Relaxed structures from a DFT study of N2O adsorbed on GaN(0001), with OH on three in four of the top Ga atoms and H2O on the rest

They can include metastable forms and reference structures, such as a clean host or a free molecule. Learned potentials proposed many of the starting structures, and made any amorphous part.

A slab (Ga48H24N50O13), relaxed in r2SCAN+rVV10 with the first 57 atoms held:
135
Lattice="11.0056 0 0 -5.5028 9.5311 0 0 0 29" pbc="T T F"
H 1.828 0.011 5
H -0.904 1.588 5.001
H 1.827 3.166 5.001
H 7.331 3.188 5
H 4.599 4.765 5.001
H 7.33 6.343 5
H 1.828 6.365 5.001
H -0.904 7.942 5.001
H 1.827 9.52 5.001
N 7.339 0.003 6.021
N 4.586 1.588 5.954
N 10.085 1.588 6.021
N 1.836 3.18 6.021
N 7.339 3.174 6.02
N -0.917 4.766 5.954
N 4.582 4.765 6.021
N -3.667 6.357 6.02
N 1.836 6.351 6.021
N -0.921 7.942 6.021
N 4.586 7.942 5.954
N -3.667 9.528 6.02
Ga 3.708 0.068 6.604
Ga 0.917 1.588 6.64
Ga 6.341 1.589 6.604
Ga 3.708 3.109 6.604
Ga -1.795 3.245 6.604
Ga 0.839 4.766 6.604
Ga 6.42 4.765 6.64
Ga -1.795 6.286 6.604
Ga 3.708 6.422 6.604
Ga 0.917 7.942 6.64
Ga 6.342 7.943 6.604
Ga 3.708 9.463 6.603
N 3.668 0 8.56
N 9.171 0 8.56
N 0.917 1.589 8.56
N 6.42 1.589 8.56
N -1.834 3.177 8.56
N 3.668 3.177 8.56
N 0.917 4.766 8.56
N 6.42 4.766 8.56
N -1.834 6.354 8.56
N 3.668 6.354 8.56
N -4.586 7.943 8.56
N 0.917 7.943 8.56
Ga 1.834 0 9.198
Ga 7.337 0 9.198
Ga -0.917 1.589 9.198
Ga 4.586 1.589 9.198
Ga 1.834 3.177 9.198
Ga 7.337 3.177 9.198
Ga -0.917 4.766 9.198
Ga 4.586 4.766 9.198
Ga -3.668 6.354 9.198
Ga 1.834 6.354 9.198
Ga -0.917 7.943 9.198
Ga 4.586 7.943 9.198
N -0.913 1.601 11.131
N 1.836 3.173 11.143
N 7.336 3.163 11.145
N -0.917 4.775 11.14
N 4.586 4.769 11.143
N 7.338 6.34 11.133
N 1.829 6.357 11.142
N -0.913 7.941 11.145
N 4.585 7.955 11.135
N -3.666 9.524 11.13
N 4.59 1.591 11.155
N 1.823 9.528 11.151
Ga 9.167 0.021 11.772
Ga 0.918 1.574 11.776
Ga 6.418 1.583 11.829
Ga -1.831 3.19 11.79
Ga 3.671 3.177 11.787
Ga 0.913 4.765 11.786
Ga 6.427 4.752 11.782
Ga -1.838 6.358 11.803
Ga 3.664 6.368 11.765
Ga -4.579 7.931 11.767
Ga 0.914 7.938 11.818
Ga -1.835 9.528 11.792
N 9.177 0.04 13.705
N 0.93 1.564 13.706
N -1.826 3.201 13.722
N 6.419 4.733 13.716
N 0.921 4.755 13.732
N -1.855 6.359 13.746
N 3.676 6.387 13.71
N 6.423 7.919 13.699
N -1.843 9.529 13.725
N 6.412 1.573 13.806
N 3.668 3.197 13.756
N 0.917 7.921 13.771
Ga 1.82 3.161 14.3
Ga 4.596 4.791 14.284
Ga 4.597 7.982 14.266
Ga -0.901 1.622 14.36
Ga 4.558 1.579 14.403
Ga 7.362 3.167 14.401
Ga -0.917 4.78 14.401
Ga 1.848 6.334 14.39
Ga 7.317 6.338 14.381
Ga -0.936 7.945 14.4
Ga -3.67 9.507 14.372
Ga 1.856 9.506 14.408
O 4.213 1.642 16.217
O -0.629 1.797 16.169
O 1.833 2.863 16.217
O 7.684 3.336 16.205
O -0.693 5.079 16.197
O 4.593 5.072 16.204
O 2.198 6.088 16.187
O 6.963 6.23 16.199
O -1.016 8.173 16.217
O 4.666 8.231 16.187
O -3.96 9.367 16.192
O 2.252 9.369 16.202
H 2.635 2.294 16.428
H 0.98 2.387 16.446
H 3.709 5.534 16.407
H 5.405 5.651 16.39
H 5.524 8.742 16.385
H 3.841 8.751 16.426
H 7.398 5.422 16.521
H 4.274 0.741 16.573
H 9.568 2.124 16.588
H 1.463 5.623 16.614
H -0.949 7.308 16.647
H -3.323 8.741 16.567
H -1.268 4.512 16.723
H 1.566 8.9 16.692
H 6.987 2.984 16.773
O 5.803 3.221 18.54
N 4.633 3.297 18.673
N 3.521 3.376 18.814

A slab (Ga48H24N50O13), relaxed in r2SCAN+rVV10 with the first 57 atoms held:
135
Lattice="11.0056 0 0 -5.5028 9.5311 0 0 0 29" pbc="T T F"
H 1.828 0.011 5
H -0.904 1.588 5.001
H 1.827 3.166 5.001
H 7.331 3.188 5
H 4.599 4.765 5.001
H 7.33 6.343 5
H 1.828 6.365 5.001
H -0.904 7.942 5.001
H 1.827 9.52 5.001
N 7.339 0.003 6.021
N 4.586 1.588 5.954
N 10.085 1.588 6.021
N 1.836 3.18 6.021
N 7.339 3.174 6.02
N -0.917 4.766 5.954
N 4.582 4.765 6.021
N -3.667 6.357 6.02
N 1.836 6.351 6.021
N -0.921 7.942 6.021
N 4.586 7.942 5.954
N -3.667 9.528 6.02
Ga 3.708 0.068 6.604
Ga 0.917 1.588 6.64
Ga 6.341 1.589 6.604
Ga 3.708 3.109 6.604
Ga -1.795 3.245 6.604
Ga 0.839 4.766 6.604
Ga 6.42 4.765 6.64
Ga -1.795 6.286 6.604
Ga 3.708 6.422 6.604
Ga 0.917 7.942 6.64
Ga 6.342 7.943 6.604
Ga 3.708 9.463 6.603
N 3.668 0 8.56
N 9.171 0 8.56
N 0.917 1.589 8.56
N 6.42 1.589 8.56
N -1.834 3.177 8.56
N 3.668 3.177 8.56
N 0.917 4.766 8.56
N 6.42 4.766 8.56
N -1.834 6.354 8.56
N 3.668 6.354 8.56
N -4.586 7.943 8.56
N 0.917 7.943 8.56
Ga 1.834 0 9.198
Ga 7.337 0 9.198
Ga -0.917 1.589 9.198
Ga 4.586 1.589 9.198
Ga 1.834 3.177 9.198
Ga 7.337 3.177 9.198
Ga -0.917 4.766 9.198
Ga 4.586 4.766 9.198
Ga -3.668 6.354 9.198
Ga 1.834 6.354 9.198
Ga -0.917 7.943 9.198
Ga 4.586 7.943 9.198
N -0.912 1.6 11.13
N 1.837 3.173 11.143
N 7.336 3.163 11.144
N -0.916 4.775 11.14
N 4.586 4.769 11.143
N 7.338 6.34 11.133
N 1.829 6.357 11.141
N -0.912 7.941 11.145
N 4.585 7.955 11.135
N -3.665 9.524 11.129
N 4.59 1.592 11.155
N 1.823 9.529 11.152
Ga 9.167 0.021 11.771
Ga 0.92 1.574 11.774
Ga 6.418 1.584 11.83
Ga -1.83 3.19 11.788
Ga 3.671 3.177 11.787
Ga 0.914 4.766 11.785
Ga 6.428 4.752 11.783
Ga -1.838 6.358 11.802
Ga 3.665 6.368 11.765
Ga -4.579 7.931 11.766
Ga 0.915 7.938 11.818
Ga -1.834 9.528 11.791
N 9.178 0.04 13.705
N 0.932 1.564 13.704
N -1.824 3.201 13.719
N 6.42 4.733 13.718
N 0.921 4.756 13.73
N -1.854 6.36 13.745
N 3.678 6.387 13.711
N 6.424 7.919 13.698
N -1.841 9.529 13.724
N 6.413 1.575 13.809
N 3.668 3.197 13.756
N 0.918 7.921 13.772
Ga 1.82 3.162 14.299
Ga 4.597 4.791 14.284
Ga 4.598 7.982 14.266
Ga -0.898 1.622 14.356
Ga 4.558 1.579 14.404
Ga 7.366 3.168 14.403
Ga -0.916 4.781 14.399
Ga 1.849 6.334 14.39
Ga 7.318 6.339 14.38
Ga -0.936 7.945 14.399
Ga -3.668 9.507 14.37
Ga 1.857 9.507 14.408
O 4.201 1.644 16.215
O -0.623 1.795 16.166
O 1.813 2.871 16.216
O 7.714 3.353 16.202
O -0.692 5.074 16.196
O 4.596 5.071 16.206
O 2.199 6.085 16.186
O 6.964 6.23 16.198
O -1.019 8.174 16.216
O 4.67 8.232 16.187
O -3.96 9.365 16.19
O 2.252 9.376 16.203
H 2.611 2.302 16.434
H 0.955 2.393 16.433
H 3.711 5.529 16.411
H 5.404 5.654 16.388
H 5.531 8.741 16.383
H 3.849 8.754 16.428
H 7.395 5.418 16.515
H 4.266 0.745 16.575
H 9.58 2.141 16.582
H 1.466 5.616 16.612
H -0.949 7.309 16.647
H -3.319 8.742 16.565
H -1.296 4.529 16.714
H 1.568 8.907 16.695
H 7.06 2.97 16.797
N 5.805 3.099 18.581
N 4.692 3.26 18.63
O 3.53 3.43 18.69
